When the Zn<sub>i</sub> defect in diamond-cubic germanium (at the measured lattice, charge +1, spin 1/2, about Td symmetry, nucleus: Ge with 4 Ge at 2.44 to 2.45 Å, 5.02 Å from the atom with the most spin, mean of 4 alike) is calculated with PBEsol on HSE06 geometries (remark: probably depends on the cell's size; the isotropic part lacks core polarization), the isotropic ⁷³Ge hyperfine coupling a is -30.5 MHz and the axial ⁷³Ge hyperfine coupling b (A∥ = a + 2b) is -2.28 MHz.